Calculated properties

- monoclinic (P21/c) HfO2 with Fe on 18.8% of the cation sites and compensating vacancies on 4.69% of the O sites, stress-free, one quasi-random Hf26Fe6O61 cell: r²SCAN+rVV10 mean Fe charge state from Bader partitioning, positive for electron loss 1.86 e, mean Hf charge state from Bader partitioning, positive for electron loss 2.71 e, mean O charge state from Bader partitioning, positive for electron loss -1.34 e
- CF2/Si(100)-(2×1)-Cl (one Cl bonded to each dimer atom), coverage 0.85 per nm², reacted: its C on 2 Si, inserted into a surface bond, and in the surface 1 Si-Si bond opened: RPBE-D3//r²SCAN+rVV10 (remark: not checked against measurements; other products may be lower) reactive chemisorption energy, gas-phase reference (negative = exothermic) -1.61 eV
- Si(110)/SiO2 interface, Si dangling bond (backed by three Si, a centre of the Pb family) near the interface, 0.9 Å from interface 2 on the Si side: HSE06 (remark: one site in one model; this method failed its lab check) (0/-1) charge transition level above the a-SiO2 VBM 4.73 eV, trap level (0/-1) below E_C of a-SiO2 2.74 eV
- wolfram (Im-3m, No. 229): r2SCAN (remark: not checked against measurements) bulk ballistic conductance per unit area along [111] at room temperature 0.834 ×10¹⁵ S/m²
- Σ3 (77-5)/(-1 -1 11)[1-10] ATGB in fcc Al: r2SCAN (remark: not checked against measurements) work of separation 1.62 J m⁻²
- B4 zinc monoxide, C_Zn defect: r2SCAN Bader charge of the C atom in charge state +2 2.27 e
- gaseous HfCp(NH2)3, name: triamido(cyclopentadienyl)hafnium: ωB97M-V//ωB97X-D3(BJ) (remark: not checked against measurements) ionization energy without geometry relaxation 8.60 eV, adiabatic ionization energy 7.92 eV
- the gas-phase abstraction Pt(CH3)2(cod) + CH3 → Pt(cyclo[CH2CH2CHCHCH2CHCHCH])(CH3)2 + CH4, cod: 1,5-cyclooctadiene: transition-state theory with Eckart tunneling on PW6B95-D3(BJ)//ωB97X-D3(BJ) (remark: not checked against measurements) log₁₀ of the rate coefficient in cm³ molecule⁻¹ s⁻¹ at 100 °C in the high-pressure limit -15.6, log₁₀ of the rate coefficient in cm³ molecule⁻¹ s⁻¹ at 200 °C in the high-pressure limit -15.2, log₁₀ of the rate coefficient in cm³ molecule⁻¹ s⁻¹ at 300 °C in the high-pressure limit -14.8, log₁₀ of the rate coefficient in cm³ molecule⁻¹ s⁻¹ at 400 °C in the high-pressure limit -14.5
- amorphous multicomponent oxide with In, Ga and Zn cations in a mole ratio of 2:1:1, In atom (bonded to 5 O at 2.05 to 2.26 Å) (the lower in coupling of 2 such), undefected host, quenched structure no. 3: LAK on r²SCAN geometries (remark: such values missed their lab check, which had only other elements; a learned potential made the glass) ¹¹⁵In C_Q 174 MHz
- wurtzite GaN with 8.33% Y on the cation sublattice, single-domain, fully relaxed Ga44Y4N48 supercell, one special quasi-random structure: r2SCAN (remark: the same calculation in r2SCAN+rVV10 missed its lab check) piezoelectric strain coefficient d33 4.6 pm/V, piezoelectric strain coefficient d31 -2.1 pm/V, piezoelectric strain coefficient d15 -3.4 pm/V, thin-film piezoelectric coefficient d33,f along c, substrate-clamped 3.22 pm/V
- gas-phase ion-pair formation e⁻ + Mg(NMe2)2 → Mg(NMe2)⁺ + NMe2⁻ + e⁻: PBE0-D3(BJ)//ωB97X-D3(BJ) (remark: not checked against measurements; a ground state's spin is unsure) thermochemical onset at 0 K 9.01 eV
- gas-phase dissociation c-C4HF7⁺ (rearranged) → c-C4F7 + H⁺, parent molecule: heptafluorocyclobutane: ωB97M-V//ωB97X-D3(BJ) (remark: not checked against measurements) ΔE_diss(0 K) 6.63 eV
- 3C-carborundum, Cr_C defect: r²SCAN with HSE06 band edges (remark: such peaks were too low in GaN; this method missed its lab check on levels) peak emission energy E_em for electron capture at charge +2 (if radiative) 1.08 eV
- reaction Rh(acac)(CO)2(g) + 5 O2(g) → Rh(s) + 7 CO2(g) + 7/2 H2(g), acac: acetylacetonate: r²SCAN+rVV10//rev-vdW-DF2 (remark: this method missed its lab check, putting depositions too far uphill) reaction energy without zero-point or thermal corrections -19.55 eV, free energy change of the reaction at 200 °C, 1 bar of each gas -22.43 eV, free energy change of the reaction at 300 °C, 1 bar of each gas -22.92 eV, free energy change of the reaction at 400 °C, 1 bar of each gas -23.41 eV
- shandite-type Ni3Sn2S2, r2SCAN-relaxed structure: PBEsol product of bulk resistivity and electron mean free path for current along a, with constant mean free path 17.7 ×10⁻¹⁶ Ω m², ρλ along the c axis at constant λ 32.5 ×10⁻¹⁶ Ω m², product of bulk resistivity and electron mean free path ρ_0λ (constant λ, conductivity averaged over directions) 20.9 ×10⁻¹⁶ Ω m²
- gas-phase dissociative electron attachment e⁻ + Mo(NtBu)2(NH2) → Mo(NtBu)(NH2)⁻ + NtBu: PBE0-D3(BJ)//ωB97X-D3(BJ) (remark: not checked against measurements) thermochemical onset at 0 K 3.99 eV
- OH-terminated amorphous SiO2 (4.1 OH nm⁻²), reaction benzotriazole → C6H4N3* + H* (by N-H scission, opening one of the surface's Si-O bonds), supercell area of 1.45 nm²: r²SCAN+rVV10 (remark: not checked against measurements; one patch of a glass that a learned potential made; the slab has a lower form) ΔE_rxn (separated reactants → adsorbed products) -0.47 eV
- L12 VRh3, r2SCAN-relaxed structure: r²SCAN + Boltzmann transport with a constant mean free path (remark: this method missed its lab check; the bands' parts of the mean Hall coefficient nearly cancel, so unequal scattering could change even its sign) Hall carrier density at 295 K from the absolute value of the average Hall coefficient 9.18 ×10²² cm⁻³, μ_H/λ at 295 K (mean free path λ in nm) 0.733 cm2/V·s
- non-polar Pbcn phase of ZrO2 with 37.5% of the cations replaced by Sn, fully relaxed Zr20Sn12O64 supercell, one special quasi-random structure: r²SCAN+rVV10 (remark: not checked against measurements) shortest axis of the pseudocubic unit cell 4.927 Å, pseudocubic lattice parameter b_pc, with a_pc ≤ b_pc ≤ c_pc 5.199 Å, longest pseudocubic lattice constant 5.674 Å
- copper (Fm-3m, No. 225), interstitial-substitutional C-Cl pair (Cl on the Cu site), 108-site supercell, pair distance 2.74 Å, no shared host neighbors, C coordinated to 5 Cu: RPBE on rescaled r²SCAN geometries (remark: not checked against measurements) binding energy of the complex (positive if association is favoured) -0.296 eV
- gas-phase dissociative electron attachment e⁻ + MoCp2(OH)2 → MoCp(OH)2 + Cp⁻: r²SCAN-D4//ωB97X-D3(BJ) (remark: not checked against measurements; a ground state's spin is unsure) thermochemical onset at 0 K 0.72 eV
- amorphous InGaZnO4 with a surface OH density of 6.9 nm⁻², C atom (in C3H8AlO2; bonded to H, O and 2 C) of the adsorbed product of the step O-AlMe(OiPr)* + H2O → O-Al(OH)(OiPr)* + CH4 (earlier: AlMe2(OiPr) monomer binds at O-H and loses Me as CH4), coverage 0.86 × 10¹⁴ cm⁻²: r²SCAN ΔSCF on r²SCAN+rVV10 geometries (remark: not checked against measurements; one small patch, and a learned potential made the glass; the surface is metastable, as it has a lower form; the product may have lower forms) C 1s binding energy shift relative to C bonded to H, O and 2 C in gas-phase AlMe2(OiPr) -0.43 eV, initial-state part of the C 1s shift (relative to C bonded to H, O and 2 C in gaseous AlMe2(OiPr)) 0.51 eV, final-state (screening) part of the C 1s shift (relative to C bonded to H, O and 2 C in gaseous AlMe2(OiPr)) -0.94 eV
- hydroxylated (-111) surface of monoclinic ZrO2, with 4.5 bridging OH groups per nm², (ethylcyclopentadienyl)(pyrrolyl)ruthenium adsorbed, supercell area of 1.33 nm²: transition-state theory on r²SCAN+rVV10 (remark: not checked against measurements) activation energy of non-dissociative desorption at 250 °C (Arrhenius) 1.55 eV, log10 of the prefactor of molecular desorption in s⁻¹ at 250 °C 18.7, base-10 logarithm of the rate constant for desorption of the intact molecule in s⁻¹ at 150 °C 0.2, base-10 logarithm of the rate constant for desorption of the intact molecule in s⁻¹ at 250 °C 3.8, base-10 logarithm of the rate constant for desorption of the intact molecule in s⁻¹ at 350 °C 6.2, base-10 logarithm of the rate constant for desorption of the intact molecule in s⁻¹ at 450 °C 7.9
- zinc-blende ZnS (F-43m, No. 216), P hopping between interstitial positions, path: the lowest for long-range travel, charge -1: r2SCAN (remark: not checked against measurements) barrier height for migration 0.82 eV
- aqueous [TaO(C2H4NO2)(OH)2(H2O)], distorted octahedral, singlet, ligand bound by 1 amine N and 1 carboxyl O; ligand, in any protonation state: glycinate: B3LYP-D4/C-PCM with no outer waters length of the O–H bond to the most positive H atom 0.971 Å, zero-point energy correction 325.0 kJ mol⁻¹, CN(Ta) 6
- the aqueous cleavage of the Ge-S bond of Ge(OH)3-SGeH3 (a cluster model of sulfur-passivated germanium) by HCl, 3 further explicit waters, etchant at 1 mol/L, its parts already together, associative path: LC-ωPBE-D3(BJ)/SMD//B3LYP-D4 (remark: this method missed its lab check; the change with temperature is unreliable) common logarithm of the transition-state theory (TST) rate per bond per second with 1 molar pre-associated etchant at 80 °C 0.4
- PtSe2 monolayer on a polar CuInP2Se6 monolayer, √3×√3 PtSe2 on the Cu-free side of the 1×1 polar layer, rotated 30°, polar layer strained to match and polarized away from the interface: rev-vdW-DF2 (remark: not checked against measurements) valence band edge referenced to the upper vacuum level -5.781 eV, vacuum-aligned CBM (top-side vacuum reference) -5.074 eV
- aqueous cleavage of the Ge-H bond of GeH(GeH3)2-H (a cluster model of germanium) by water (helped by F⁻), 3 additional explicit water molecules, 1 M etchant, direct pathway without adduct formation: PBE0-D3(BJ)/SMD//B3LYP-D4 (remark: this method missed its lab check; ωB97M-V's barriers for Ge and SiGe are far above those from measured etch rates) overall free-energy barrier ΔG‡ (25 °C, largest climb from the reactants or any earlier minimum) 151.7 kJ mol⁻¹, log10 of the pseudo-first-order Eyring rate constant per bond in s⁻¹ at 25 °C and 1 mol/L etchant -13.8
- a stack of amorphous Ta2O5 between TiN(001) electrodes: LAK (remark: one small model of the interface) areal density of electrons transferred to the electrode (Bader) -1.44 per nm²
- the bcc Mo(110) / CsCl-type RhAl(110) junction, listed from the bottom up, matched at 4:2 surface cells, strained by up to 2.9%, close-packed rows parallel: r2SCAN (remark: this method missed its lab check; an idealized interface) work of adhesion between lower molybdenum and upper RhAl 4.52 J m⁻²
- S at the (10-12)[1-210] symmetric tilt grain boundary in hcp Ru, most stable site, one solute atom per 0.69 nm²: r2SCAN minimum S-Ru distance from the solute 2.40 Å, Q_Bader(S solute) -0.61 e, V_Voronoi of the S solute 12.6 Å3
- CHNC(CH3)NC* dissociation into CH3C(N)NC* and CH* on Ir(111): r²SCAN+rVV10//rev-vdW-DF2 (remark: not checked against measurements) reaction energy for separately adsorbed reactants and products -0.02 eV